Calculated properties

| formula | symmetry | theory | surface energy of the lowest termination of the easiest face at the C-rich limit [J/m²] |
|---|---|---|---|
| Re2BC | P-6m2, #187 | DFT (r2SCAN) | 3.63 |